DFT results

1. RhBi₂ (P2₁/c, no. 14): MACE-MPA-0 (machine-learned potential) formation enthalpy -0.2 eV per atom
2. SrPt₃O₆ (Cmmm, no. 65): rev-vdW-DF2 (remark: doubtful: it includes the strain energy of another functional's geometry) formation enthalpy -1.2 eV per atom
3. CrB-type ZrAl (Cmcm): DFT (PBE) formation enthalpy -0.5 eV per atom [measured: formation enthalpy -85 kJ/mol, or -0.44 eV/atom]
4. WC-type MoN (P-6m2): PET-OMAD-S (machine-learned potential) (remark: doubtful: it includes the strain energy of another functional's geometry) formation enthalpy -0.5 eV per atom [measured: MoN (phase not stated): formation enthalpy -70 kJ/mol]